Computed values

Ti2Pt2GeSi (R3m) by SevenNet-0 (machine-learned potential) → elastic constant C44 18.67 GPa, Poisson's ratio (Hill average) 0.435, longitudinal speed of sound in a polycrystal 4.371 km/s, transverse speed of sound in a polycrystal 1.485 km/s, elastic Debye temperature 193.5 K
BaMg2PtAu (I4mm) by MACE-MPA-0 (machine-learned potential) → elastic constant C44 24.50 GPa, Poisson's ratio (Hill average) 0.307, longitudinal speed of sound in a polycrystal 3.092 km/s, transverse speed of sound in a polycrystal 1.631 km/s, elastic Debye temperature 186.7 K
LaSc2Ga2N5 (R-3m) by PET-OMAD-S (machine-learned potential) → elastic constant C44 46.73 GPa, Poisson's ratio (Hill average) 0.343, longitudinal speed of sound in a polycrystal 6.701 km/s, transverse speed of sound in a polycrystal 3.275 km/s, elastic Debye temperature 483.9 K
Ti5WAu2 (P-4m2) by PET-OMat-S (machine-learned potential) → elastic constant C44 58.89 GPa, Poisson's ratio (Hill average) 0.298, longitudinal speed of sound in a polycrystal 4.958 km/s, transverse speed of sound in a polycrystal 2.660 km/s, elastic Debye temperature 347.5 K
In2GeS (R-3m) by PET-OMat-S (machine-learned potential) → elastic constant C44 22.43 GPa, Poisson's ratio (Hill average) 0.332, longitudinal speed of sound in a polycrystal 3.626 km/s, transverse speed of sound in a polycrystal 1.817 km/s, elastic Debye temperature 211.9 K
ordered Hg0.2Cd0.8Se (I-4) by PET-OMAD-S (machine-learned potential) → elastic constant C44 21.70 GPa, Poisson's ratio (Hill average) 0.369, longitudinal speed of sound in a polycrystal 3.395 km/s, transverse speed of sound in a polycrystal 1.548 km/s, elastic Debye temperature 170.5 K
MgLaPd2Si (I-4m2) by MACE-MPA-0 (machine-learned potential) → elastic constant C44 24.85 GPa, Poisson's ratio (Hill average) 0.403, longitudinal speed of sound in a polycrystal 3.998 km/s, transverse speed of sound in a polycrystal 1.614 km/s, elastic Debye temperature 200.1 K
LaScPt2Ge2 (P-3m1) by SevenNet-l3i5 (machine-learned potential) → elastic constant C44 23.16 GPa, Poisson's ratio (Hill average) 0.380, longitudinal speed of sound in a polycrystal 3.841 km/s, transverse speed of sound in a polycrystal 1.689 km/s, elastic Debye temperature 208.1 K
Zn3In2Se6 (R3) by GGA-PBEsol → elastic constant C44 16.98 GPa, Poisson's ratio (Hill average) 0.285, longitudinal speed of sound in a polycrystal 3.609 km/s, transverse speed of sound in a polycrystal 1.978 km/s, elastic Debye temperature 224.6 K, hole mass (harmonic mean over directions) 0.322 m_e
ordered Ge0.3Si0.7 (R3m) by MACE-MPA-0 (machine-learned potential) → elastic constant C44 39.63 GPa, Poisson's ratio (Hill average) 0.265, Vickers hardness (empirical estimate) 6.869 GPa, longitudinal speed of sound in a polycrystal 6.622 km/s, transverse speed of sound in a polycrystal 3.744 km/s, elastic Debye temperature 447.9 K
TiAgZnSn (P4mm) by GGA-PBEsol → elastic constant C44 -8.27 GPa, Drude plasma energy (mean over directions) 3.625 eV, Drude plasma energy (in the basal plane) 4.156 eV, Drude plasma energy (along c) 2.207 eV, resistivity times mean free path, ρλ (mean over directions) 15.72 10⁻¹⁶ Ω m², resistivity times mean free path, ρλ (in the basal plane) 12.51 10⁻¹⁶ Ω m²
BaPtN (P42/mmc) by MACE-MPA-0 (machine-learned potential) → elastic constant C44 26.68 GPa, Poisson's ratio (Hill average) 0.324, longitudinal speed of sound in a polycrystal 3.564 km/s, transverse speed of sound in a polycrystal 1.819 km/s, elastic Debye temperature 219.2 K
KLaO2 (P63/mmc) by SevenNet-l3i5 (machine-learned potential) → elastic constant C44 16.69 GPa, Poisson's ratio (Hill average) 0.300, longitudinal speed of sound in a polycrystal 4.872 km/s, transverse speed of sound in a polycrystal 2.605 km/s, elastic Debye temperature 324.5 K
Hg2Zn2S3Te (P3m1) by GGA-PBEsol → elastic constant C44 14.21 GPa, Poisson's ratio (Hill average) 0.363, longitudinal speed of sound in a polycrystal 3.525 km/s, transverse speed of sound in a polycrystal 1.633 km/s, elastic Debye temperature 189.4 K
Ga4AlSb5 (R3m) by PET-MAD-S 1.6+D3(BJ) (machine-learned potential) → elastic constant C44 24.82 GPa, Poisson's ratio (Hill average) 0.269, Vickers hardness (empirical estimate) 4.247 GPa, longitudinal speed of sound in a polycrystal 4.093 km/s, transverse speed of sound in a polycrystal 2.299 km/s, elastic Debye temperature 249.2 K
Ta2Nb3CN4 (P-6m2) by PET-OMat-S (machine-learned potential) → elastic constant C44 180.7 GPa, Poisson's ratio (Hill average) 0.236, longitudinal speed of sound in a polycrystal 7.427 km/s, transverse speed of sound in a polycrystal 4.368 km/s, elastic Debye temperature 644.9 K